Calculated properties

According to r2SCAN meta-GGA, diffusion of the pair of substitutional S and a vacancy on Si sites along the (112)[1-10] symmetric tilt grain boundary in C11b WSi2 (remark: not checked against measurements) has an E_seg relative to the same defect in bulk WSi2 (negative = bound) of -2.22 eV.

According to RPBE, diffusion of the interstitial O along the coincidence interface of tetragonal WSi2(110) with Ti-terminated TiN(111) (matched at 4:9 surface cells, rotated by 0.2°, TiN strained by 1.2% and 0.4%) (remark: the same calculation in r2SCAN missed its lab check; an idealized interface) has an E_seg relative to the same defect in bulk WSi2 (negative = bound) of -3.59 eV.